Simulation summary

Q: What does DFT (PBEsol) give for CoIr2Ni (P4/mmm, no. 123) (remark: doubtful: the cell and its end members may not have kept one structure)?
A: The ΔH_mix relative to CoIr3 (Pm-3m) and CoNi3 (Pm-3m) is 30.82 meV per atom.

Q: What does r2SCAN meta-GGA give for Co2Ni5Ir (I4/mmm) (remark: doubtful: the cell and its end members may not have kept one structure)?
A: The ΔH_mix relative to CoIr3 (Pm-3m) and CoNi3 (Pm-3m) is -42.09 meV per atom.